Computed values

We ran ωB97M-V//ωB97X-D3(BJ) on gaseous SeMe(vinyl) (name: methyl(vinyl)selenium) and found that its energy change of the cation on relaxation from the neutral geometry is -0.11 eV.
When gaseous HfF2Cl (name: chlorodifluorohafnium) is calculated with ωB97M-V//ωB97X-D3(BJ), the energy change of the cation on relaxation from the neutral geometry is -0.29 eV and the anion relaxation energy (E_relaxed − E_neutral geometry) is -0.02 eV.
We ran ωB97M-V//ωB97X-D3(BJ) on gaseous SnF3(OH) (name: trifluoro(hydroxo)tin) and found that its energy change of the cation on relaxation from the neutral geometry is -1.03 eV and its anion relaxation energy (E_relaxed − E_neutral geometry) is -1.03 eV.
When gaseous NbCl5(NH3) (name: amminepentachloroniobium) is calculated with ωB97M-V//ωB97X-D3(BJ), the energy change of the cation on relaxation from the neutral geometry is -1.00 eV and the anion relaxation energy (E_relaxed − E_neutral geometry) is -0.37 eV.
We ran ωB97M-V//ωB97X-D3(BJ) on gaseous ZnMe(CF3) (name: methyl(trifluoromethyl)zinc) and found that its energy change of the cation on relaxation from the neutral geometry is -0.72 eV.
We ran ωB97M-V//ωB97X-D3(BJ) on gaseous Ru(dmae) (name: (2-dimethylaminoethoxo)ruthenium) (remark: a ground state's spin is unsure) and found that its energy change of the cation on relaxation from the neutral geometry is -0.09 eV.
When gaseous InH3(NCMe) (name: (acetonitrile)trihydridoindium) is calculated with ωB97M-V//ωB97X-D3(BJ), the negative of the cation's reorganisation energy from the neutral geometry (cation fragments into a loose complex) is -0.96 eV.
When gaseous ZrCp2Me (name: bis(cyclopentadienyl)(methyl)zirconium) is calculated with ωB97M-V//ωB97X-D3(BJ), the energy change of the cation on relaxation from the neutral geometry is -0.07 eV.
We ran ωB97M-V//ωB97X-D3(BJ) on gaseous AsH2(OMe) (name: methoxyarsine) and found that its energy change of the cation on relaxation from the neutral geometry is -1.10 eV.
We ran ωB97M-V//ωB97X-D3(BJ) on gaseous SiF2(NH2) (name: amidodifluorosilicon) and found that its energy change of the cation on relaxation from the neutral geometry is -1.41 eV and its anion relaxation energy (E_relaxed − E_neutral geometry) is -0.78 eV.
We ran ωB97M-V//ωB97X-D3(BJ) on gaseous MoO2 (name: molybdenum dioxide) and found that its energy change of the cation on relaxation from the neutral geometry is -0.17 eV and its anion relaxation energy (E_relaxed − E_neutral geometry) is -0.28 eV.
When gaseous MoO (name: molybdenum monoxide) is calculated with ωB97M-V//ωB97X-D3(BJ) (remark: a ground state's spin is unsure), the energy change of the cation on relaxation from the neutral geometry is -0.12 eV and the anion relaxation energy (E_relaxed − E_neutral geometry) is -0.01 eV.